Computed values

* WZrS2Se2 (P3m1), +1.6% biaxial strain in the (0001) plane: r2SCAN+rVV10 (remark: without LO-TO splitting) top zone-centre optical mode 382 1/cm